PBE0-D3(BJ)/SMD//B3LYP-D4 predicts that the aqueous cleavage of the Ga-N bond of Ga(OH)2(H2O)-NHGa(OH)2(H2O) (a cluster model of GaN) by H3PO4 (3 further explicit waters, etchant at 1 mol/L, a path on which the metal first binds the new group) (remark: this method missed its lab check; includes the metal's uptake of water; the metal may hold too few waters; forms with a further bridge, which can be much lower, were left out) has a product-complex free energy at 25 °C, referenced to the free reactants of -54.3 kJ/mol.